{"compound": "amorphous In-Ga-Zn oxide (In:Ga:Zn = 5:1:6)", "system": "In atom (bonded to 6 O at 2.09 to 2.32 Å), defect-free, quenched sample 4", "method": "r2SCAN", "remark": "such values missed their lab check, which had only other elements; a learned potential made the glass; the sign means little, as η is near 1", "C_Q (e²qQ/h) of ¹¹⁵In [MHz]": -91, "asymmetry parameter of the nuclear quadrupole interaction": 0.98}